Simulation summary

[DFT-r2SCAN] Zr3Ni (Pnma), (012) surface, no spin: electron work function = 3.4 eV
[DFT-PBEsol] BaPdCd (P4/nmm), (001) surface: electron work function = 2.1 eV
[r2SCAN+rVV10] NaTaW2N4 (R-3m), (0001) surface: electron work function = 2.3 eV
[DFT-PBEsol] L12 titanium trialuminide (Pm-3m), (111) surface: electron work function = 4.4 eV